ordered In0.25Ga0.25Al0.5Sb (#156); DFT (PBEsol); elastic constant C44 21.00 GPa; ν_VRH 0.280; calculated Vickers hardness (empirical relation) 3.859 GPa; aggregate compressional wave velocity VP 4.103 km/s; polycrystalline shear wave velocity 2.268 km/s; elastic Debye temperature θD 241.3 K
Sc2Te3 (#148); PET-OMAD-S (machine-learned potential); elastic constant C44 30.39 GPa; ν_VRH 0.212; aggregate compressional wave velocity VP 3.672 km/s; polycrystalline shear wave velocity 2.219 km/s; elastic Debye temperature θD 237.9 K